| Crystal | Symmetry | Case | Functional | Remark | Result |
|---|---|---|---|---|---|
| monoclinic zirconium(IV) oxide | - | complex formed by Ga substituting for Zr and Al substituting for Zr, charge -1, spin 1/2, about C1 symmetry, nucleus: Zr with 7 O at 2.03 to 2.29 Å, 2.23 Å from the atom with the most spin | PBEsol on HSE06 geometries | this charge is never the stable one | C$_{Q}$(⁹¹Zr) 33.0 MHz; net unpaired spin inside the atomic Voronoi polyhedron -0.007 electrons |
| ordered Hf$_{0.5}$Zr$_{0.5}$O$_{2}$ | Pc, no. 7 | complex formed by an O vacancy defect and Si substituting for Hf, polar orthorhombic phase, Hf and Zr in alternate (001) planes, charge +1, spin 1/2, on the O site with 2 Hf and 2 Zr at a mean 2.19 Å, about C1 symmetry, nucleus: Zr with 6 O at 2.04 to 2.26 Å, 3.49 Å from the atom with the most spin | r²SCAN on HSE06 geometries | not checked against measurements; this charge is never the stable one | C$_{Q}$(⁹¹Zr) -53.8 MHz |